| Compound | Space group | Method | Remark | Net moment [μB/atom] |
|---|---|---|---|---|
| Lu2S3 | R-3c | r²SCAN+rVV10 | - | 0.0 |
| MgAl2S4 | I-4 | r²SCAN+rVV10 | - | 0.0 |
| Sr2NiRhO6 | P1 | DFT (r2SCAN) | - | 0.0 |
| Cs4Fe3I5O24 | P2 | r²SCAN+U | the magnetic order is undecided | 0.0 |
| HgIBr | P212121 | r²SCAN+rVV10 | - | 0.0 |
| PtIn | P63/mmc | DFT (r2SCAN) | - | 0.0 |
| NaIrSe2 | R-3m | r²SCAN+rVV10 | - | 0.0 |
| PO2Br | Pc | r²SCAN+rVV10 | - | 0.0 |
| NiVOF5 | P-1 | r²SCAN+U+rVV10 | - | 0.0 |
| Ni2Te3O8 | C2/c | r²SCAN+rVV10 | - | 0.0 |
| Li3P7 | R3m | DFT (r2SCAN) | - | 0.0 |
| Ta4VB4 | Cmmm | DFT (PBE) | - | 0.0 |
| MgFe2Br6 | Pnnm | r²SCAN+U+rVV10 | - | 0.0 |
| Tl2PtI4Cl2 | P42/mnm | r²SCAN+rVV10 | - | 0.0 |
| RhSCl | P2/m | r²SCAN+rVV10 | - | 0.0 |
| Zn2(NH2)N | C2 | DFT (r2SCAN) | - | 0.0 |